First-principles data

Crystal & Space group & Case & Theory & Remark & Hole eff. mass (directional harmonic avg.) [m₀] \\
\hline
tetrafluorosilane & C2/c, monoclinic & - & HSE06+D3 & doubtful & 7.474 \\
GaB3N4 & Imm2, orthorhombic & at 6 GPa & GFN1-xTB (tight binding) & doubtful & 1.563 \\